{"compound": "amorphous InGaZnO4 (cooled at 270 K/ps)", "system": "O atom (bonded to 2 In and 2 Zn; 3.41 Å from the defect) at an O vacancy holding one H (charge +1; as H on metal; the missing O was bonded to 2 In and 2 Ga; nearest metals Ga at 1.9 Å, In at 2.2 Å, Ga at 2.6 Å, In at 2.8 Å and In at 3.5 Å)", "method": "LAK on r2SCAN geometries", "remark": "such values missed their lab check; a learned potential made the glass; the sign means little, as η is near 1", "electric quadrupole coupling constant C_Q of the O-17 nucleus [MHz]": -2.59}